First-principles data

We ran r²SCAN with HSE06 band edges on V$_{3}$Sn on O-terminated diamond(001) (remark: this method failed its lab check) and found that its electron Schottky barrier is 2.63 eV and its hole Schottky barrier is 2.67 eV.
When TaSi$_{2}$ on GaN(000$\bar{1}$) is calculated with r²SCAN with HSE06 band edges (remark: this method failed its lab check), the electron Schottky barrier is -0.10 eV and the hole Schottky barrier is 3.25 eV.
When PdGe on Ge(110) is calculated with r²SCAN, the interfacial energy σ is 0.92 J/m2.
We ran r²SCAN+rVV10 with HSE06 band edges on ZrNi$_{3}$(10$\bar{1}$0) on an YOF(0001) substrate (remark: this method failed a lab check: a barrier's change between two metals on one substrate) and found that its electron Schottky barrier is 2.23 eV and its hole Schottky barrier is 4.43 eV.